Simulation summary

1. SnHgSe2 (P63mc): rVV10 (remark: without LO-TO splitting) highest zone-center phonon 178 cm-1